Computed values

| Compound | Symmetry | System | Method | Remark | Result |
|---|---|---|---|---|---|
| rock salt ZnO with Na on 4.17% of the cation sites and Y on 4.17% of the cation sites | - | stress-free, one quasi-random Zn44Na2Y2O48 cell | HSE06 on r2SCAN+rVV10 geometries | this method missed its lab check | calculated band gap (counting any defect levels) 2.90 eV |
| [Mn(C4H4O6)(H2O)4]+ in aqueous media | - | octahedral, quintet, ligand bound by 1 alcohol O and 1 carboxyl O, protonated at alcohol O and carboxyl O; ligand, in any protonation state: L-tartrate | ωB97M-V/SMD//B3LYP-D4 with 12 explicit outer waters | - | Σq_IAO(outer H2O) 0.51 e |
| Ir(CH2CHCHCH2)Cp adsorbed on Ir(211) precovered with 7.7 O per nm² | - | 1.82 nm² surface supercell | rev-vdW-DF2 | - | shortest bond from adsorbate Ir to surface Ir 2.65 Å; minimum adsorbate–surface C–Ir distance 2.13 Å; maximum Ir-C bond length within the adsorbate 2.27 Å; longest carbon-carbon bond length in the adsorbate 1.47 Å |
| hydroxyl-terminated α-Al2O3(0001) (15.3 μ-OH/nm²) | - | band of the O-H stretch of weakly hydrogen-bonded OH bonded to two Al and Mo (one mode per cell) at the reacting site before the step O-H* + (O)2MoF4* → (O)3MoF3* + HF (earlier: MoF6 binds at O-H and loses F as HF, then the grafted group loses F as HF to another O-H), 1.4 nm² supercell | rev-vdW-DF2 | - | mean bond distance of the stretching bonds 0.974 Å |
| diamond (C) | - | Be(C)–H(i) complex, charge 0, spin 1/2, about Cs symmetry, nucleus: C with 4 C at 1.53 to 1.56 Å, 2.41 Å from the atom with the most spin | PBEsol on HSE06 geometries | probably depends on the cell's size | ¹³C isotropic hyperfine parameter a_iso 9.06 MHz; axial component b of the carbon-13 hyperfine tensor (A∥ = a + 2b) 3.90 MHz; Voronoi spin population of the atom 0.027 electrons |
| In on Hf's site near the interface of amorphous HfO2 on amorphous In2O3 | - | 2.2 Å into the amorphous HfO2 from interface 1, at a site bonded to 6 O | hybrid DFT (HSE06) | one site in one model; a metastable level; involves a charge at which the stack's own anions bond to each other; this method missed its lab check | E(+1/0) − E_V, with E_V of amorphous In2O3 1.90 eV; trap depth below the conduction band of amorphous In2O3, +1/0 transition 0.14 eV; E(+1/0) − E_V, with E_V of amorphous HfO2 2.18 eV; trap depth below the conduction band of amorphous HfO2, +1/0 transition 3.37 eV |
| reaction Hf(MeCp)(CH3)* → Hf(CH3)* + (MeCp)* on Si-terminated HfSi(210) (axes b < c < a) | - | - | RPBE//rev-vdW-DF2 | - | activation energy from the adsorbed reactant 2.48 eV |
| gaseous InMe(acac) | - | name: (acetylacetonato)(methyl)indium | binary-encounter-Bethe (BEB) theory on G0W0 levels//ωB97X-D3(BJ) | not checked against measurements | Maxwellian EII rate coefficient at kT_e = 2 eV 9.7e-16 m³/s; Maxwellian EII rate coefficient at kT_e = 3 eV 6e-15 m³/s; Maxwellian EII rate coefficient at kT_e = 5 eV 3.4e-14 m³/s; Maxwellian EII rate coefficient at kT_e = 10 eV 1.6e-13 m³/s |
| amorphous indium gallium zinc oxide with an atomic ratio of In:Ga:Zn = 2:1:3 | - | In atom (bonded to 5 O; 2.60 Å from the defect) at two interstitial H from a split H2 (charge 0; as one H on metal and a hydroxyl; the metals nearest to either H are Zn at 1.7 Å, Zn at 1.8 Å, Zn at 2.2 Å, In at 2.6 Å and In at 2.8 Å) | HSE06 on r2SCAN geometries | such values missed their lab check, which had only other elements; a learned potential made the glass; the sign means little, as η is near 1 | QCC C_Q for In-115 -209 MHz |
| V at the [1-100](11-22) STGB in hcp Ru (tilt axis [1-100], boundary plane (11-22)) | - | 0.95 nm² per solute atom | DFT (r2SCAN) | not checked against measurements; the host has moments that may be an artifact | surface segregation energy from a substitutional site in bulk Ru, solute at its most stable site on either fracture surface (negative if bound) -0.44 eV |
| Cu | Fm-3m, #225 | cleavage fracture on a (100) plane decorated with Rh_Cu substitutional defects, Γ_Rh = 3.92 nm⁻² (1 per 4 primitive 2D cells), cell charge q = 0, cleaved between atomic planes spaced by 1.79 Å | RPBE on rescaled r2SCAN geometries | not checked against measurements | relaxed cleavage energy (sum over both faces) 2.74 J m⁻² |
| the second intermediate in the aqueous cleavage of the Si-Ge bond of Si(GeH3)(SiH3)(OH)-GeH3 (a cluster model of SiGe) by HF | - | 3 further explicit waters, etchant at 1 mol/L, associative path; at this point: with the bond broken and a new group on the center | B3LYP-D4/C-PCM | - | d(Si–Ge) for the bond to the leaving group 4.220 Å; Si–F distance to the incoming group 1.643 Å; angle between the newly formed bond and the leaving-group bond 109 degrees |
| gaseous HfCl3(NC4H8) | - | name: trichloro(pyrrolidino)hafnium | G0W0@ωB97X-D3(BJ)//ωB97X-D3(BJ) | not checked against measurements | IE of occupied level 13, numbered from the top with degenerate levels merged 15.5 eV; IE of occupied level 14, numbered from the top with degenerate levels merged 16.6 eV; IE of occupied level 15, numbered from the top with degenerate levels merged 17.2 eV; IE of occupied level 16, numbered from the top with degenerate levels merged 19.7 eV; IE of occupied level 17, numbered from the top with degenerate levels merged 19.7 eV; IE of occupied level 18, numbered from the top with degenerate levels merged 24.0 eV |
| one additional He atom incorporated in an amorphous Ti37Al27C36 matrix | - | in one cell, at the highest saddle of the easiest endless path, with nearby atoms Ti 1.82, Al 2.17, Al 2.36 Å away | DFT (r2SCAN) | a learned potential made the glass | Bader charge Q_B of helium -0.17 e; approximate V̄_He per atom 9.1 Å3; greatest distance moved by a host atom (one of the aluminum atoms) 0.39 Å |
| clean NiAl(110) | - | ordered monolayer of the phosphonic acid C12H27O3P (R-PO(OH)2 → RPO3* + H2, R = dodecyl), coverage 4.33 molecules nm⁻², 1 per surface cell | rev-vdW-DF2 | this kind of calculation missed its lab check; such tilts were far too large | tail-group tilt (from surface normal) 40 degrees |
| AuAl2 | Fm-3m | Nb migration by the vacancy mechanism, on Al's site, paired with a vacancy of Al, rich limits set by the pure elements or spontaneous vacancies, ignoring other compounds | RPBE on r2SCAN geometries | the same calculation in r2SCAN missed its lab check; diffusion in real samples may be far faster | Q with thermal equilibrium vacancies (Au-rich limit) 1.74 eV; Q with thermal equilibrium vacancies (Al-rich limit) 2.37 eV |